DFT results

formula, symmetry, system, method, remark, calculated bandgap energy [eV]
CsZnBr3, "C2/m, #12", -, LDA, doubtful: it relaxed to a cell whose proportions differ from the given one's by over 8%, 3.5
Na2PdSe2, "Cmc21, #36", "(100) surface plane, 5.5 Å thick film", optB88-vdW, -, 0.0